DFT results

compound & space group & system & method & remark & result & lab value \\
\hline
SnMn$_{3}$ & Fm$\bar{3}$m, No. 225 & -1.5% uniaxial strain along [001] & PBEsol & not the ground state & theoretical density 8.595 g/cm³; average nearest-neighbor distance 2.611 Å; shortest center-to-vertex distance in the Mn coordination polyhedron 2.611 Å; first-shell Mn bond distance (max.) 2.611 Å; average Poisson strain 0.804 % & - \\
Nb2IrAl5 & C2/m & - & PET-OMat-S (machine-learned potential) & - & volume per atom 16.2 Å³/atom & - \\
Hf$_{3}$WTi$_{2}$ & P4/mmm, No. 123 & - & HSEsol & - & computed band gap E$_{g}$ 0.00 eV & - \\
ordered HfSSe$_{0.5}$Te$_{0.5}$ & Cm, No. 8 & Cm order with 50% unlike pairs & BEEF-vdW & doubtful: it includes the strain energy of another functional's geometry & formation energy per atom -1.16 eV/atom & - \\
Ga$_{2}$In$_{4}$Se$_{5}$S & P3m1, No. 156 & -2.4% uniaxial strain along [1-100] & r²SCAN+D3(BJ) & - & m$_{e}$* 0.14 m0 & - \\
HgN$_{6}$ & P2$_{1}$/c, No. 14 & - & OFR2 & doubtful: it includes the strain energy of another functional's geometry & formation energy per atom 0.62 eV/atom & HgN6 (Pca21): formation enthalpy 133 kcal/mol, or 0.8239 eV/atom (single crystal, 298 K) \\
CrN & I4/mmm, No. 139 & -1% uniaxial strain along [100] & r2SCAN & - & net magnetization 0.00 μ_B/atom & - \\
BiMg$_{6}$SbN & F$\bar{4}$3m, No. 216 & +2% biaxial strain in the (001) plane & PBEsol & - & volume per atom 20.0 Å³/atom & - \\
NiVY$_{2}$O$_{6}$ & R$\bar{3}$, No. 148 & - & r2SCAN & doubtful & volume per atom 11.0 Å³/atom & - \\
WHfO$_{4}$ & C2/m, No. 12 & - & PET-OMat-S (machine-learned potential) & - & volume per atom 14.7 Å³/atom & - \\
PdCo$_{4}$Pt$_{2}$ & R3m, No. 160 & on the lattice of Fe2Co4Pd & PBEsol & - & DOS within ~0.2 eV of E$_{F}$ 1.002 states/eV per atom; spin polarization near the Fermi level -55.59 %; largest single-site spin moment (m$_{max}$) 1.797 μ_B & - \\
CuS2C2O6F6 & P-1 & -1.5% uniaxial strain along [010] & HSE06+D3(BJ) & - & net magnetization 0.06 μ_B/atom & - \\
Fe$_{2}$CuAuO$_{4}$ & P$\bar{6}$m2, No. 187 & -2.4% biaxial strain in the (0001) plane & PBEsol+DMFT & - & long-time d-shell moment in the paramagnet (maximum over sites) 4.722 μ_B; largest unscreened (instantaneous) d-shell local moment 4.748 μ_B & - \\
Sn$_{3}$NiAg$_{2}$La$_{3}$ & P$\bar{6}$2m, No. 189 & - & HSE06 & - & bulk modulus 68 GPa & - \\
Sn$_{3}$Al$_{2}$Pd$_{3}$ & R$\bar{3}$m, No. 166 & on the lattice of Pd3In2Sn3 & HSE06 & - & DOS within ~0.2 eV of E$_{F}$ 0.354 states/eV per atom & - \\
HgSr$_{2}$Ge & P4/mmm, No. 123 & P4/mmm order with 33% unlike pairs & r2SCAN & doubtful & energy relative to the ordered Fm$\bar{3}$m structure 90.74 meV per atom & - \\